DFT results

- rock-salt PbS: HSE06 calculated electronic band gap 0.8 eV [lab value: band gap 0.41 eV (bulk)]
- indium gallium aluminum arsenide (InGaAl3As5) (R3m), (11-20) slab, 8.2 Å film: HSE06 calculated electronic band gap 1.8 eV
- ilmenite-type NaNbO3: HSE06@PBE calculated electronic band gap 6.0 eV [lab value: NaNbO3 (Pbcm): band gap 3.4 eV (approximate typical value)]
- Sn3GeS4Se4, nanosheet: HSE06@PBE calculated electronic band gap 1.2 eV